Calculated properties

Formula & Symmetry & Case & Theory & Remark & Result \\
\hline
Si(110) surface with each topmost Si atom bonded to one H atom & - & etch step (*Si)(*SiH)2Si• + CH2F2(g) → (*Si)(*SiH)2SiF + CH2F(g) (the dangling bond taking F from CH2F2), 1.25 nm² cell & r²SCAN+rVV10 & - & change in zero-point energy from the adsorbed reactant to the transition state -0.08 eV; zero-point energy correction to the TS energy with respect to the isolated reactants -0.06 eV; ΔZPE for reactant adsorption 0.01 eV; zero-point vibrational energy (ZPVE) correction to the reaction energy, with reactants and products at infinite separation -0.15 eV \\
fluorine-terminated rutile SnO₂(110) at 9.3 F nm⁻² & - & reaction Sn* + 4 F* + 3 Al(CH3)3(g) → Sn vacancy + SnF(CH3)3(g) + 3 AlF(CH3)2(g) at a top Sn atom (originally bonded to 5 O and 1 F), 1.29 nm² cell & ωB97M-V//r²SCAN+rVV10 & r2SCAN+rVV10 missed its lab check on which materials etch; sensitive to the slab's thickness & overall reaction energy, normalized per atom removed 1.48 eV \\
amorphous InGaZnO4 (cooled at 270 K/ps) & - & Zn atom (bonded to 4 O; 3.41 Å from the defect) at an O vacancy with one H 4.0 Å away (charge +1; as H on metal; the missing O was bonded to 1 In and 2 Zn; the metals nearest to the vacant site are Zn at 1.8 Å, In at 2.2 Å, Zn at 2.3 Å, In at 2.8 Å and Ga at 3.1 Å) & LAK on r²SCAN geometries & such values missed their lab check; a learned potential made the glass; includes a lasting rearrangement of the glass & zinc-67 quadrupolar coupling C_Q -23.7 MHz \\
sandwich of m-phase HfO₂(010) between molybdenum (110) slabs (oxygen content raised by 5.6 atoms per nm²) & - & added O atom (bonded to 1 Hf at 1.98 Å and 2 Mo at 2.00 to 2.06 Å; 1.5 Å outside the electrode's outer plane) at interstitial O (1.5 Å outside the electrode's outer plane) in a stack & PBEsol ΔSCF on r²SCAN geometries & atoms' shifts narrowly missed their lab check; one small model of the interface; the shift's zero is unsure by a few tenths of an eV & O 1s binding energy shift referenced to the average in defect-free monoclinic HfO₂(010) at 3–5.5 Å from the metal -0.74 eV; O 1s core-level shift in the initial-state approximation, referenced to the average over sites 3–5.5 Å from the metal in defect-free m-HfO₂(010) 0.02 eV; O 1s ΔBE, final-state part (ref. mean line 3–5.5 Å from the metal in defect-free m-HfO₂(010)) -0.76 eV \\
alpha-alumina & R3̄c & defect pair of a Zn dopant on an Al site and the H interstitial (Zn_{Al}–Hᵢ), net spin 0 μB at charge 0 and 1 μB at charge -1, in a metastable form at charge -1 & DD-r²SCAN & one charge is never the lowest (negative U); such values missed their lab check & relaxation energy in charge state 0, from the equilibrium geometry of charge state -1 4.96 eV \\
SiO₂/strained-Si₀.₇₅Ge₀.₂₅(001) (in-plane lattice constant of Si) & - & Ge atom (bonded to 4 Si at 2.41 to 2.70 Å; 2.1 Å from the defect's centre; 6.6 Å into the Si0.75Ge0.25 from the interface) at a Ge vacancy (charge -2; 7.7 Å into the Si0.75Ge0.25 from the interface) in a stack & PBEsol ΔSCF on HSE06 geometries & atoms' shifts narrowly missed their lab check; one small model of the interface; the alloy is an ordered stand-in & Ge 2p XPS peak shift towards higher binding energy from the mean peak position inside defect-free Si₀.₇₅Ge₀.₂₅ -0.88 eV; ΔE_init(Ge 2p) relative to the mean binding energy inside defect-free Si₀.₇₅Ge₀.₂₅ -0.82 eV; screening part of ΔBE(Ge 2p) vs. avg. BE inside defect-free Si₀.₇₅Ge₀.₂₅ -0.06 eV \\
polar orthorhombic Hf₀.₅Zr₀.₅O₂ (space group 29) with cation-site Y at 12.5% and compensating O vacancies on 3.12% of the O sublattice & - & clamped to the polar phase's (111) plane at 0% biaxial strain, in its own lowest orientation, one quasi-random Hf14Zr14Y4O62 cell & HSE06 on r²SCAN+rVV10 geometries & not checked against measurements & calculated bandgap (counting any defect levels) 5.3 eV \\
W(110) + 0.9 I nm⁻² (terrace) & - & etch step *W + *I → WI(g) (the W is an adatom, and takes I from the terrace), 1.13 nm² cell & r²SCAN+rVV10 & the open-shell product is less sure & zero-point vibrational energy correction to the reaction energy, final state the separated products -0.04 eV \\